{"formula": "elementary step HCOOH* + Cl* → HCOO* + HCl* on Mo(110)", "xc": "r²SCAN+rVV10//rev-vdW-DF2", "remark": "the same calculation in rev-vdW-DF2 missed its lab check", "activation barrier from the separately adsorbed reactants [eV]": 1.50}
{"formula": "reaction Ru(chd)(CO)3* + O* → Ru(CO)3* + cyclo[CH(O)CH2CH2CHCHCH]* on Ru(0001) precovered with 7.5 O per nm²", "case": "1.59 nm² cell, chd: 1,3-cyclohexadiene", "xc": "rev-vdW-DF2", "remark": "this method missed its lab check on clean surfaces' barriers; the barrier may be too high, as the path starts above the reactants' lowest state; only an estimate, as no saddle converged", "activation barrier from the separately adsorbed reactants [eV]": 3.54}